HSE06 hybrid DFT run on N_O defect in melt-quenched amorphous InGaZnO4 (quench rate: 3 K/ps), Fermi level at the CB minimum, reservoirs ½N2 and ½O2 (remark: a learned potential made the glass; not checked against measurements, and a related check on crystals missed; a single hole may be bound too weakly) finished: σ of the defect formation energy E^f over all sampled sites for q = 0 = 0.20 eV